Simulation summary

## β-phase ZrF$_{4}$(100) with a single added ZrF$_{4}$ unit, reaction Zr* + CH3CN(g) → Zr(CH3CN)* at the added Zr atom (originally bonded to 6 F), 1.54 nm² surface cell
r2SCAN+rVV10 results
remark: not checked against measurements
reaction energy for uptake of the ligand: -1.45 eV

## α-AlF3(01-12) at its fivefold site, reaction Al(OH)2* + F* + H2O(g) → Al(OH)3* + HF(g) at a top Al atom (originally bonded to 5 F), 1.92 nm² cell
r2SCAN+rVV10 results
remark: not checked against measurements
reaction energy for uptake of the ligand: 0.46 eV

## CaF$_{2}$ surface with (111) orientation, reaction Ca(NMe2)* + F* + Ga(NMe2)3(g) → Ca(NMe2)2* + GaF(NMe2)2(g) at a top Ca atom (originally bonded to 7 F), 1.52 nm² surface cell
HSE06-D3(BJ)//r2SCAN+rVV10 results
remark: not checked against measurements; a state may be metastable
reaction energy for uptake of the ligand: 1.38 eV

## fluorinated monoclinic HfO2(-111), with 18.3 F per nm², reaction Hf* + NH3(g) → Hf(NH3)* at a top Hf atom (originally bonded to 6 F; already out on the surface, 6.3 Å from its lattice site), in a rebuilt form of the surface, 1.31 nm² cell
RPBE//r2SCAN+rVV10 results
remark: not checked against measurements; the surface has many rebuilt forms, and lower ones may exist; the surface is metastable, as it has a lower form
reaction energy for uptake of the ligand: -0.04 eV

## sixfold-coordinated site on ScF$_{3}$(100), reaction Sc* + TMEDA(g) → Sc(TMEDA)* (TMEDA = tetramethylethylenediamine) at a top Sc atom (originally bonded to 6 F), 1.62 nm² surface cell
HSE06-D3(BJ)//r2SCAN+rVV10 results
remark: not checked against measurements
reaction energy for uptake of the ligand: -2.49 eV

## HfF$_{4}$ surface with (-111) orientation, reaction HfCl* + F* + SiCl4(g) → HfCl2* + SiFCl3(g) at a top Hf atom (originally bonded to 6 F), 1.78 nm² surface cell
HSE06-D3(BJ)//r2SCAN+rVV10 results
remark: not checked against measurements
reaction energy for uptake of the ligand: -0.32 eV

## (110) surface of iron with one adatom, reaction Fe(CH3COO)* + CH3COOH(g) → Fe(CH3COO)2* + 0.5 H2(g) at the added Fe atom (originally bonded to 4 Fe), 1.44 nm² surface cell
RPBE//r2SCAN+rVV10 results
remark: not checked against measurements; a state may be metastable
reaction energy for uptake of the ligand: -0.79 eV

## MgF$_{2}$ surface with (110) orientation, reaction Mg* + F* + Zn(C2H5)2(g) → Mg(C2H5)* + ZnF(C2H5)(g) at a top Mg atom (originally bonded to 5 F), 1.58 nm² surface cell
HSE06-D3(BJ)//r2SCAN+rVV10 results
remark: not checked against measurements
reaction energy for uptake of the ligand: 2.26 eV